DFT-PBEsol predicts that PtPd2Tl in P4/mmm has a volume of 16.2 Å³/atom.
DFT-r2SCAN predicts that a TaCo2Al5(100) slab in I4/mmm, no. 139 (thickness t = 9.7 Å) has a calculated band gap of 0.00 eV.
DFT-HSE06 predicts that a fluorite-type PtSn2(311) slab in Fm-3m, no. 225 (thickness t = 5.8 Å) (remark: doubtful) has a work function of 4.52 eV.
DFT-HSE06 predicts that a C_i⁰ center in VW2Si6 in C222, no. 21 (36 atoms/cell) has a density of states within about 0.4 eV of the Fermi level of 0.184 states/eV per atom.
DFT-r2SCAN gives HfTi2Al4 in I4/mmm, no. 139 a density of states within about 0.2 eV of the Fermi level of 0.666 states/eV per atom.
DFT-r2SCAN predicts that the (100) surface of Ni2CuAl in I4/mmm (3.7 Å film) has a work function of 4.70 eV.
DFT-r2SCAN gives a Ti2WMoC4(11-20) slab in R3m, no. 160 (thickness t = 4.6 Å) a work function of 4.31 eV.
r2SCAN+SOC predicts that Ba2SrCa in F-43m, no. 216 has a density of states within about 0.4 eV of the Fermi level of 1.391 states/eV per atom.
PET-OMat-S (machine-learned potential) gives a VMoSi(10-10) slab in P-62m, no. 189 (thickness t = 23.0 Å) a surface energy of 2.40 J/m2.
PET-OMAD-S (machine-learned potential) predicts that a La2PtSe(11-20) slab in P6_3/mmc, no. 194 (thickness t = 10.3 Å) has a surface energy of 0.80 J/m2.
DFT-HSE06 gives a Vac_O⁰ center in a sheet of CaPb2O2Cl2 (35 atoms/cell) a calculated widest gap near the Fermi level of 2.063 eV and a calculated gap between filled and empty levels of 2.063 eV.
MS-B86bl predicts that a Se_As center (4-fold site) in KCd2Zn2As3 in R-3m, no. 166 (on 1 of 12 sublattice sites) has a calculated gap between filled and empty levels of 0.000 eV.
rev-vdW-DF2 predicts that a Ga_Al center in Sc3CoAl3Sn2 in P31m, no. 157 (on 1 of 9 sublattice sites) (remark: doubtful: it includes the strain energy of another functional's geometry) has a substitution energy of 0.15 eV.
DFT-r2SCAN predicts that a MoAl(100) slab in P4/nmm, no. 129 (thickness t = 4.8 Å) has a density of states within about 0.2 eV of the Fermi level of 0.789 states/eV per atom.
DFT-PBEsol predicts that a B_i⁰ center in Hf3C2Sn MAX phase (supercell size: 36 atoms, reference: pure elements) has a formation energy of 2.82 eV.
DFT-r2SCAN predicts that a Ta_Te center in β-TeO3 (dopant: Ta, 12.5%) has a net spin moment of the cell of 1 μB and a largest spin moment on one atom of 0.055 μB.